Computed values

crystal, symmetry, theory, largest clamped Pockels coefficient r [pm/V], largest clamped n³r [pm/V], largest clamped n³r over the permittivity along the field [pm/V]
InBaLiTe₂, "R3m, #160", "at 0 K, r²SCAN", 9.56, 149.5, 13.38